KAgO2 (potassium silver oxide) [No. 14], (010) slab, d_slab = 5.6 Å
functional: HSE06@PBE
remark: doubtful: the step to a band edge, which was taken from another method's bands, may not hold here
ionization energy: 5.50 eV

2H-NbS2 [P63/mmc], sheet, 4 layers
functional: r2SCAN+D3(BJ)
average nearest-neighbour interatomic distance: 2.473 angstrom
thickness between the outermost atoms: 21.45 angstrom
avg. interlayer spacing: 6.114 angstrom

HgMgZn2S2Se2 [Ima2]
functional: DFT (PBEsol)
electron band mass: 0.11 m_e

Bi5SbTe9, neutral Te vacancy (site 7 of 9) in a sheet, 30-atom cell
functional: LAK
remark: doubtful
ionization energy: 4.99 eV

K2RbCl3 (potassium rubidium chloride) [No. 139], Br_Cl (next to 2 K and 4 Rb), site fraction 1/15
functional: DFT (PBEsol)
length of lattice vector a: 4.506 angstrom
c: 19.04 angstrom
average distance from the dopant site to its 6 nearest neighbors: 3.255 angstrom
atomic volume change ΔΩ/Ω_0: 1.190 %

1T-PtSe2 [No. 164], V_Se×, 27-atom supercell
functional: PBE+D3(BJ)
mean radial displacement of the defect's first coordination shell (positive outward): 0.017 angstrom
max. displacement of host atoms: 0.105 angstrom

Cd-Ag-In compound CdAg5In2 [No. 139]
functional: DFT (r2SCAN)
E_form: -0.03 eV per atom

GeSb2Te4 [No. 166], V_Te× (next to 3 Ge and 3 Te), 28-atom cell, chemical potentials of the pure elements
functional: PET-OMAD-S (machine-learned potential)
defect formation enthalpy ΔH_f: 0.77 eV

CdZn4Te5 (cadmium zinc telluride) [No. 160], (11-20) slab, d_slab = 6.5 Å
functional: PET-OMAD-S (machine-learned potential)
surface energy γ: 0.31 J m-2

Hg2SeTe (110) surface [No. 26], d_slab = 11.6 Å
functional: DFT (LDA)
remark: doubtful: it includes the strain energy of another functional's geometry
surface energy γ: 0.22 J m-2

Na3CuO2 (sodium copper oxide) [No. 72], V_Na× (11-fold site), 24-atom supercell
functional: DFT (PBEsol)
mean radial displacement of the defect's first coordination shell (positive outward): -0.089 angstrom
max. displacement of host atoms: 0.398 angstrom

PbSiGe2 [No. 115], As_Ge, site fraction 1/16
functional: DFT (LDA)
substitution energy: 0.30 eV

Ga2Al2As3Sb [No. 5], Si_As (site 1 of 2), site fraction 1/12
functional: PET-OMat-S+D3(BJ) (machine-learned potential)
substitution energy: 1.29 eV

MnP-type NiSi (001) surface [No. 62], d_slab = 8.3 Å
functional: DFT (PBEsol)
electron work function: 4.47 eV
experimental value: NiSi (Pnma): work function = 4.82 eV

Ge2N2O [Cmc21], (010) surface, 5.8 Å film
functional: HSE06@PBE
E_vac − E_CBM: 4.58 eV

Mo2As3P [No. 8]
functional: DFT (PBEsol)
density: 7.756 g/cc
average nearest-neighbour interatomic distance: 2.473 angstrom
length of lattice vector a: 8.907 angstrom
unit-cell edge length b: 3.246 angstrom
c: 7.630 angstrom
conventional-cell β: 119.7 degrees

InAlAsSb (11-20) surface [No. 156], d_slab = 6.5 Å
functional: hybrid DFT (HSE06)
E_vac − E_CBM: 4.22 eV

Sn2CGe (11-20) surface [No. 160], d_slab = 5.9 Å
functional: DFT (PBE)
calculated electronic band gap: 0.20 eV

YNi2B2C (100) surface [No. 139], d_slab = 3.5 Å
functional: DFT (PBEsol)
average nearest-neighbour interatomic distance: 1.797 angstrom
distance between the top and bottom atomic planes of the slab: 1.938 angstrom
shortest interatomic distance: 1.471 angstrom

LaBi3Sc2Al2O12 [No. 81]
functional: DFT (PBEsol)
average volume per atom: 11.8 A^3/atom

Se [P3121], neutral Se vacancy, 27-atom cell, from the pure elements
functional: DFT (r2SCAN)
remark: doubtful: it includes the strain energy of another functional's geometry
defect formation enthalpy ΔH_f: 1.19 eV

GeSiO4 [Cmmm], (100) surface, 15.3 Å film
functional: WC
calculated minimum direct band gap: 2.723 eV

PtPdTe2Se2 [No. 156], Pd_i×, 36-atom supercell
functional: DFT (PBEsol)
electronic density of states near the Fermi level (within about 0.4 eV): 0.401 states/eV per atom

ScBS3 (100) surface [No. 119], d_slab = 5.1 Å
functional: DFT (PBE)
electronic density of states near the Fermi level (within about 0.2 eV): 0.199 states/eV per atom

wurtzite ZnS (11-20) surface [No. 186], d_slab = 3.8 Å
functional: HSE06@PBE
calculated electronic band gap: 4.31 eV
experimental value: bulk ZnS (2H, P63mc): band gap = 3.91 eV (2 K, gap at Gamma)

Cd5ZnS5Se [P2], Sb substituting for S (site 2 of 3), 1 in 10
functional: DFT (r2SCAN)
remark: doubtful: it includes the strain energy of another functional's geometry
substitution energy: 2.55 eV

AlGaP2 [Pmmn], (001) surface, 7.2 Å film
functional: DFT (PBEsol)
electron work function: 5.14 eV

CaPbTi2O6 (calcium lead titanium oxide) [No. 99]
functional: DFT (PBEsol)
length of lattice vector a: 3.844 angstrom

WMoS2Te2 [No. 156], Nb_W, site fraction 1/4
functional: DFT (PBE)
remark: doubtful: it includes the strain energy of another functional's geometry
substitution energy: -1.18 eV

BaSi6N8 [No. 44], C_N (site 3 of 3), site fraction 1/16
functional: SevenNet-l3i5+D3(BJ) (machine-learned potential)
substitution energy: 3.92 eV

MnP (manganese phosphide) [No. 62], (100) slab, d_slab = 5.2 Å
functional: DFT (r2SCAN)
remark: doubtful
electronic density of states near the Fermi level (within about 0.2 eV): 0.671 states/eV per atom

Si3Ge2Sn [No. 44]
functional: DFT (PBEsol)
bulk modulus: 73 GPa